Calculated properties

amorphous InGaZnO4, O atom (bonded to 2 Ga and 1 Zn; 3.94 Å from the defect) at interstitial H (charge -1; as a hydroxyl; nearest metals Ga at 2.4 Å, In at 2.5 Å, In at 2.7 Å, In at 2.9 Å and In at 3.1 Å) / DFT (r2SCAN) (remark: not checked against measurements; a learned potential made the glass; metals trap two of the electrons, and in HSE06 such forms are almost never as stable as charge +1; includes a lasting rearrangement of the glass; without the cell's charged background, about 0.2 eV higher per unit of positive charge; with the core hole its sign may differ) / initial-state O 1s binding-energy shift (relative to its element's mean in the defect-free film): -0.04 eV / initial-state O 1s binding-energy shift (relative to the same atom without the defect): -0.15 eV